AcNPRu (P4/nmm, No. 129)
functional: r²SCAN
formation enthalpy: -1.28 eV/atom

CuLiPuS3 (P2_1/m, No. 11)
functional: r²SCAN
formation enthalpy: -1.35 eV/atom